Simulation summary

crystal  space group  system  method  remark  electron affinity (EA) [eV]  experiment
ordered GeS0.5Se0.5  Pmc21, #26  2D sheet, 1 layer  PBE0@PBE  -  2.81  -
MgO  -  (10-10) film, about 14 Å thick, with Cd for the outermost Mg  PBE+D3(BJ)  -  3.90  -
Ge3SSeTe  P3m1, #156  (11-20) surface plane, 4.0 Å film  PBE0@PBE  -  3.31  -
BaFPZn  P4/nmm, #129  (100) surface plane, 8.3 Å film  RPBE  -  2.43  -
PtSe8Zr3  -  2D sheet  PBE  -  5.13  -
r-BN  R3m  sheet, 1 layer  LDA  -  1.48  BN (cubic, F-43m): electron affinity = -0.3 eV
3C-CSi  F-43m, #216  (110) surface plane, 9.3 Å film, hydrogen-capped  HSE06@PBE  -  2.70  -
Cs2I6Sn  Fm-3m, #225  (111) surface plane, 20.9 Å film  PBE0@PBE  -  4.95  -
Li2NbO6Sb  Amm2, #38  (010) surface plane, 6.6 Å film  PW91  -  5.55  -
NaSbTe2  R-3m, #166  (11-20) surface plane, 6.5 Å film  PBE0@PBE  -  3.75  -
MgO6V2  C2/m, #12  (110) surface plane, 13.0 Å film  PBE  -  5.23  -
CrAlO2Cl2  Pmm2  sheet, 1 layer  r²SCAN  doubtful  4.67  -
BiS4Sc3Se2  -  2D sheet  PBE  doubtful  4.97  -
ZnWO4  P2/c  (010) surface, 11.4 Å film  PBEsol  -  4.20  -
theta-Al2O3  -  (001) surface plane, 10.9 Å film  PBEsol  -  3.85  Al2O3 (phase not stated): electron affinity = 1.35 eV
AsLaTe  Pnma, #62  (010) surface plane, 8.3 Å film  HSE06@PBE  -  3.02  -
ordered GaP0.5As0.5  P3m1, #156  (11-20) surface plane, 7.8 Å film  HSE06@PBE  -  3.54  -
N2SiZn  R-3m, #166  (11-20) surface plane, 8.5 Å film  HSE06@PBE  -  3.60  -
Ge2Si  C2/m, #12  (100) surface plane, 6.0 Å film, hydrogen-capped  HSE06@PBE  -  2.84  -
strontianite (SrCO3)  Pnma  (001) surface, 4.2 Å film  LAK  -  0.93  -
InSb  -  (110) film, about 9 Å thick, with As for the outermost Sb  PBE  -  4.16  -
FLuO  R-3m, #166  (0001) surface plane, 6.2 Å film  LAK  -  2.09  -
Hf3S4Se2  Cm  sheet, 2 layers  vdW-DF-cx  doubtful  5.26  -
GeO4Ti  P21/c, #14  (001) surface plane, 4.9 Å film  optB88-vdW  -  4.90  -
BiLiO3  R-3c, #167  (11-20) surface plane, 5.4 Å film  LDA  -  6.76  -
GeH  -  sheet  rev-vdW-DF2  -  3.30  -
Mg3ZnO4  P4/mmm  (110) surface, 4.3 Å film  PBE  -  2.68  -
ordered Mg0.8Zn0.2O  Immm, #71  (001) surface plane, 22.4 Å film  PBEsol  -  2.73  -
SnO2  -  (001) film, about 8 Å thick  HSE06+D3(BJ)  -  6.29  -
ordered In0.5Ga0.5Se  -  2D sheet  revTPSS  doubtful  4.02  -
chalcopyrite CuInTe2  -  (110) surface plane, 6.7 Å film  PBE  -  4.30  -
HLi4P  I41/a, #88  (001) surface plane, 15.1 Å film  PBEsol  -  2.16  -